Q: What does PET-OMat-S (machine-learned potential) give for tetragonal InAlP2 (indium aluminum phosphide) (I-42d) (+3% biaxial strain in the (001) plane, other dimensions held)?
A: The frequency of the lowest Γ-point optical mode (negative values denote imaginary frequencies) is 86.17 cm^-1.

Task: estimate the HSE06 hybrid DFT result for rhombohedral ThCdNAs (R-3m) (-1.5% uniaxial strain along [11-20]).
Answer: frequency of the lowest Γ-point optical mode (negative values denote imaginary frequencies) 64.49 cm^-1

Task: estimate the HSE06 hybrid DFT result for trigonal intermetallic Y3PdIn2 (P-3m1).
Answer: frequency of the lowest Γ-point optical mode (negative values denote imaginary frequencies) -54.72 cm^-1

Q: What does DFT (PBEsol) give for tetragonal intermetallic Mg4AgAl (I422)?
A: The frequency of the lowest Γ-point optical mode (negative values denote imaginary frequencies) is 100.7 cm^-1, the e-ph resistivity at 300 K (I ∥ ab) is 9.573 μΩ cm, the phonon-limited resistivity along the c axis at 300 K is 10.09 μΩ cm, the electron-phonon coupling strength λ is 0.378 and the electron mean free path at 300 K is 12.47 nm.

Task: estimate the r2SCAN meta-GGA result for tetragonal europium dicarbide (I4/mmm) (+1% biaxial strain in the (001) plane).
Answer: frequency of the lowest Γ-point optical mode (negative values denote imaginary frequencies) 215.1 cm^-1

Q: What does DFT (PBEsol) give for orthorhombic intermetallic Ta6AgPd3 (Amm2) (on the lattice of Ta6AgAu3)?
A: The frequency of the lowest Γ-point optical mode (negative values denote imaginary frequencies) is 51.72 cm^-1.

Q: What does PET-OMAD-S (machine-learned potential) give for MoPt2-type VNi2 (+3% uniaxial strain along [001], other dimensions held)?
A: The frequency of the lowest Γ-point optical mode (negative values denote imaginary frequencies) is 182.5 cm^-1.

Q: What does r2SCAN meta-GGA give for monoclinic SrZrBi2O8 (strontium zirconium bismuth oxide) (C2/m)?
A: The frequency of the lowest Γ-point optical mode (negative values denote imaginary frequencies) is 58.93 cm^-1.